Computed values

Crystal	Space group	System	Functional	Remark	Result
diffusion of the W vacancy along the coincidence interface of tetragonal WSi2(110) with Ti-terminated TiN(111)	-	surface cell ratio 4:9, misorientation 0.2°, ε1 = 1.2% and ε2 = 0.4% in TiN	PBEsol	the same calculation in r2SCAN missed its lab check; an idealized interface	ΔEm ([-111]) 4.08 eV; Em (in-plane, ⊥ [-111]) 4.08 eV; lowest activation energy for migration along the boundary minus that in the bulk -1.95 eV; migration barrier in the easiest direction minus the bulk's, plus the segregation energy -3.57 eV
gas-phase reaction W(CO)5(PEt3) → W(CO)5 + PEt3	-	-	r2SCAN-D4//PBE0-D3(BJ)	this method missed its lab check	bond dissociation enthalpy, ΔH_298 228.2 kJ mol⁻¹
S-covered Al(111) at a coverage of 1.2 S atoms/nm², starting from the clean surface	-	simulation cell with a 0.83 nm² cross-section parallel to the surface	r2SCAN+rVV10	-	average Bader charge, before surface modification, on surface Al atoms that receive 1 added S 0.01 e; mean net atomic charge (Bader) after modification, surface Al with 1 added S neighbors 0.57 e; avg. Al-Al back bond length, surface before modification, intact bonds, surface Al with 1 added S 2.833 Å; average length of the unbroken Al–Al back bonds after surface modification, for surface Al atoms with 1 added S attached 2.871 Å
substrate-free film with 6 layers of cations cut parallel to (-201) from a theta-phase Al2O3 crystal (C2/m)	-	Miller indices referred to a 11.8 × 2.9 × 5.6 Å cell, clean surface	r2SCAN+rVV10	not checked against measurements	average bond length d_avg in cation layer 1 from the surface (mean of both sides of the slab) 1.829 Å; average bond length d_avg in cation layer 2 from the surface (mean of both sides of the slab) 1.836 Å; average bond length d_avg in cation layer 3 from the surface (mean of both sides of the slab) 1.850 Å
Ni_6/(2×2)-O/Ru(0001) (θ_O = 0.25 ML, O at hcp sites)	-	-	r2SCAN+rVV10	the slab's magnetism may be an artefact; this method missed its lab check; reactions weren't searched for, so a lower one may exist	energy of the surface-bond-breaking configuration relative to the lowest-energy intact configuration -0.83 eV
amorphous silicon oxycarbide with 9% C and no H (modelled as Si42C10O64)	-	reaction Si-O + HF → Si-F + H-O of one molecule with one Si-O bond, at one 1.6 Å bond picked as typical, with the attacked Si bonded to 3 O and 1 C, and the leaving O to 2 Si at an angle of 131° to the bond	r2SCAN+rVV10	the glass is a bond-switching model; the attacked bond doesn't fully break; a higher saddle may lie on the way	zero-point energy (ZPE) contribution to the transition state energy, referenced to the isolated molecule and the empty glass 0.06 eV
HfO2	-	recoiling O atom, monoclinic baddeleyite structure, axes a < b < c, β = 99°, bonded to 4 Hf, 192-atom cell at 0 K, kicked about 3° off the line of one of its bonds, towards that neighbour, 3° from pointing at a bonded neighbour, 53° from the c axis, on a line that passes 0.1 Å from the Hf atom 2.1 Å ahead	r2SCAN molecular dynamics	this method missed its lab check in oxides; the pseudopotentials are a few % off in the closest collision	minimum recoil energy to leave any persistent lattice defect 34.2 eV; threshold displacement energy for Frenkel pair formation (not necessarily involving the struck atom) 34.2 eV
(001)-oriented monoclinic HfO2 between (001)-oriented TaN electrodes	-	Ta atom (bonded to 6 N at 2.13 to 2.47 Å; 2.1 Å into the electrode from the electrode's outer plane) in a stack	r2SCAN ΔSCF	atoms' shifts narrowly missed their lab check; one small model of the interface; the stack has a lower, rebuilt form	Ta 4f core-level shift relative to the free TaF5 molecule (solid BE from EF, molecular BE from E_vac) -12.14 eV; Ta 4f chemical shift from the mean binding energy in the electrode interior -0.19 eV
single K atom on free-standing monolayer 1H-TaS2 with a single Ta vacancy	-	adsorption geometry, 47-atom sheet under periodic boundary conditions	rev-vdW-DF2	-	work function on the side with the atom 6.11 eV
rutile SnO2	P42/mnm	C on O's site, charge -1, spin 1/2, about C2v symmetry, nucleus: O with 3 Sn at 2.07 Å, 3.42 Å from the atom with the most spin, mean of 2 alike	r2SCAN on HSE06 geometries	in a test radical the isotropic part was over 25% off the all-electron value	¹⁷O isotropic hyperfine coupling constant -2.09 MHz; axial component of the ¹⁷O hyperfine tensor, (A∥ − A_iso)/2 -1.42 MHz
amorphous In-Ga-Zn oxide (In:Ga:Zn = 2:1:3)	-	Zn atom (bonded to 4 O; 3.91 Å from the defect) at an O vacancy holding one H (charge -1; as H on metal; the missing O was bonded to 1 In, 2 Ga and 1 Zn; nearest metals Ga at 1.3 Å, In at 1.7 Å, Zn at 2.7 Å, Ga at 3.1 Å and Zn at 3.3 Å)	r2SCAN	not checked against measurements; a learned potential made the glass; metals trap two of the electrons, and in HSE06 such forms are almost never as stable as charge +1; without the cell's charged background, about 0.2 eV higher per unit of positive charge; with the core hole its sign may differ	initial-state Zn 1s binding energy relative to the average for zinc in the defect-free film 0.03 eV; initial-state chemical shift of the Zn 1s XPS binding energy from the same atom's defect-free value 0.12 eV
gas-phase dissociative attachment (e + SO2(OH) → OH⁻ + SO2)	-	-	ωB97M-V//ωB97X-D3(BJ)	not checked against measurements	thermodynamic threshold (T = 0 K) -0.59 eV
the reaction SiFCH3* → SiCH3* + F* on Ni-terminated δ-Ni2Si(100) (axes b < a < c)	-	-	RPBE//rev-vdW-DF2	not checked against measurements	ΔE of reaction with adsorbates at infinite separation 0.19 eV
the reaction Ir(MeCp)(cod)* → Ir(cyclo[CCH2CH2CHCHCH2CH2CH])(MeCp)* + H* on Ir(111) precovered with 1.2 (MeCp) per nm²	-	1.61 nm² cell, cod: 1,5-cyclooctadiene	harmonic transition-state theory on rev-vdW-DF2	this method missed its lab check on clean surfaces' barriers; the barrier may be too high, as the path starts above the reactants' lowest state; any barrier to entering the layer is left out; may be too fast, as any rise to the separated fragments isn't counted	common logarithm of the reaction probability per surface collision from the gas phase at 300 °C, layer blocking not included -1.4
bixbyite indium oxide	-	vacant O site (VO), minimum-energy configuration at every charge state	HSE06	the supercell may bias an open shell's anisotropy; not checked against measurements	minimum dE_f/dε over defect orientations for biaxial tensile strain in the (001) plane, q = +1, EF at the VBM -41 meV/%; biaxial strain coefficient of the defect formation energy ((001) plane, tensile positive), highest value over all orientations, charge state +1, Fermi energy at the valence-band edge -37 meV/%; lowest slope of formation energy vs. tensile strain among defect orientations, uniaxial stress along [110], charge +1, Fermi level at the valence band maximum -34 meV/%; max. dE_f/dε over orientations (uniaxial stress ∥ [110], tensile ε > 0, q = +1, EF = E_VBM) 7 meV/%
zinc-blende aluminum antimonide	-	interstitial Cr (Cr(i))	r2SCAN+rVV10 with HSE06 band edges	a lower state may be missing; a charge may not be stable; a further charge may be stable	maximum stable charge state, q_max 2 e
boron nitride	F-43m	oxygen replacing nitrogen at the intrinsic stacking fault on the (111) plane, q = +1	PBEsol on r2SCAN geometries	not checked against measurements	dopant segregation energy at the site closest to the fault plane, taken from the side of the polar fault with the lower dopant energy, negative values meaning segregation is favored 0.026 eV; dopant segregation energy at the most favorable site near the fault, taken from the side of the polar fault with the lower dopant energy, negative values meaning segregation is favored -0.021 eV
nickel monoaluminide	Pm-3m	Mn diffusion by exchange with a vacancy, replacing nickel, with a nickel-site vacancy as its partner	optB86b-vdW on r2SCAN geometries	not checked against measurements	solute–vacancy binding enthalpy at 0 K (positive when the pair is bound) 0.04 eV
otherwise Cl-covered Ge(001)-2×1	-	reaction GeH4(g) → GeH3* + H* (dissociative adsorption) at the two atoms of one dimer (bare Ge and bare Ge), 2.56 nm² cell	r2SCAN+rVV10	this method missed its lab check on barriers	activation energy with respect to the adsorbed reactant 1.00 eV; ΔE‡ measured from the infinitely separated reactants 0.35 eV
the gas-phase addition MoO2Cl2 + SiH4 → Mo(SiH3O)(OH)Cl2	-	-	PW6B95-D3(BJ)//ωB97X-D3(BJ)	not checked against measurements	ΔHr(T = 298 K) -73.0 kJ mol⁻¹
gaseous IrCl	-	name: iridium monochloride	ωB97M-V//ωB97X-D3(BJ)	not checked against measurements; not a one-electron transition, so may not be a spectrum's first strong band	vertical IE 9.13 eV
α-cristobalite SiO2(101) with 4.9 single silanols per nm²	-	O atom (in C10H25HfN2O; bonded to C and Hf; accepting an H bond from O) of the adsorbed product of the step O-Hf(NEtMe)3* + tBuOH → O-Hf(NEtMe)2(OtBu)* + HNEtMe (earlier: Hf(NEtMe)4 binds at O-H and loses NEtMe as HNEtMe), coverage 0.61 per nm²	HSE06 ΔSCF on r2SCAN+rVV10 geometries	not checked against measurements; the product may have lower forms	core-level O 1s binding-energy shift (relative to O bonded to H and C in gaseous tBuOH) -1.98 eV
low-density amorphous InGaZnO4 (4.75 g/cm³)	-	Zn atom (bonded to 4 O; 2.38 Å from the defect) at interstitial H (charge -1; as a hydroxyl; nearest metals Zn at 2.4 Å, In at 2.6 Å, In at 2.6 Å, In at 2.9 Å and Zn at 3.2 Å)	r2SCAN	such values missed their lab check; a learned potential made the glass; it may ionize in a larger cell; metals trap two of the electrons, and in HSE06 such forms are almost never as stable as charge +1	C_Q(⁶⁷Zn) 18.6 MHz; quadrupole asymmetry parameter η 0.79
β-ZrF4(-111)	-	reaction Zr* + 4 F* + 2 HBr(g) → Zr vacancy + ZrF2Br2(g) + 2 HF(g) at a top Zr atom (originally bonded to 6 F), 1.80 nm² cell	HSE06-D3(BJ)//r2SCAN+rVV10	r2SCAN+rVV10 missed its lab check on which materials etch	energy change of the overall reaction per etched atom 2.66 eV
gaseous ZnEtBr⁻	-	doublet, anion of: bromo(ethyl)zinc	ωB97X-D3(BJ)	-	E_ZPE 1.742 eV
Ce-doped tetragonal ZrO2 (P42/nmc) with 6.25% of the cation sites substituted	-	coherent with the (111) plane of the polar phase at +3% biaxial strain, in its own most stable orientation, one SQS supercell (Zr30Ce2O64)	LDA	not checked against measurements; the tetragonal cell is distorted, and is tetragonal only on average	smallest pseudocubic lattice constant 5.088 Å; intermediate edge length of the pseudocubic cell 5.135 Å; longest pseudocubic lattice parameter 5.215 Å
polar orthorhombic (space group No. 29) HfO2 co-substituted with La (6.25% of cation sites) and Si (3.12% of cation sites) plus compensating O-site vacancies (1.56% of O sites)	-	zero stress, one Hf29La2SiO63 special quasirandom structure (SQS)	r2SCAN+rVV10	a more distorted form of the stress-free polar phase is lower	cell volume normalised by the number of cation sites 33.91 Å3; ⟨δ_polar⟩ of the anions from fluorite sites 0.243 Å
polar o-HfO2 with 3.12% of the cations replaced by Sr and 1.56% of the O sites left vacant as compensation	-	coherent with the (111) plane of the polar phase at 0% biaxial strain, in its own most stable orientation, one SQS supercell (Hf31SrO63)	LDA	not checked against measurements	ΔE vs. polar Pca21 film 0.0 meV per formula unit
initially bare (110)-oriented rutile TiO2 after a surface uptake of 0.9 × 10¹⁴ HBr/cm²	-	simulation cell with a 1.15 nm² cross-section parallel to the surface	r2SCAN+rVV10	sensitive to the slab's thickness	E_VBM − E_vac for the upper half of the slab -7.65 eV; LUMO level of the upper half of the slab relative to vacuum -5.38 eV
V_O + 2H near the interface of a-Al2O3 on bixbyite In2O3(001)	-	1.9 angstroms inside the Al2O3 (amorphous) from interface 1	HSE06	one site in one model; includes a wider rearrangement of the stack; a lower structure may be missing; the passivant doesn't stay bonded at the defect; not checked against measurements	ΔEr (exothermic if negative) for passivation with H2 molecules as the atom source or sink, at εF = midgap of In2O3 (bixbyite) -2.70 eV
MgO	Fm-3m	Al on Mg's site next to a vacancy of Mg, in the lowest form on its migration path	PBEsol	a rival form or path lies close; not checked against measurements	relaxation volume at charge -1, Fermi level at the top of the valence band -1.5 Å3; relaxation volume (charge state -1, electron reservoir at the CBM) -11.3 Å3
random substitutional Ag0.25Au0.75 alloy with the fcc structure	-	-	r2SCAN	-	average net atomic charge of Au from Bader analysis -0.08 e; average net atomic charge of Ag from Bader analysis 0.24 e